Simulation summary

LDA gives monoclinic scandium aluminum nitride (ScAl7N8) in Cm (+3% shear strain between [100] and [001]) (remark: doubtful) a hole effective mass mh* harmonically averaged over directions of 0.808 m0.